Computed values

* gaseous GeH2F, name: fluorogermyl radical: binary-encounter-Bethe (BEB) theory on G0W0 levels//ωB97X-D3(BJ) (remark: not checked against measurements) electron-impact ionization rate coefficient (Maxwellian electrons, kT = 2 eV) 1.4e-16 m³/s, electron-impact ionization rate coefficient (Maxwellian electrons, kT = 3 eV) 1e-15 m³/s, electron-impact ionization rate coefficient (Maxwellian electrons, kT = 5 eV) 6.7e-15 m³/s, electron-impact ionization rate coefficient (Maxwellian electrons, kT = 10 eV) 3.5e-14 m³/s
* amorphous Ga-Zn-O with Ga:Zn = 1:2, O atom (bonded to 4 Zn at 1.92 to 2.10 Å), quenched sample no. 5, free of defects: HSE06 on r2SCAN geometries (remark: such values missed their lab check; a learned potential made the glass) quadrupole coupling C_Q of ¹⁷O 2.66 MHz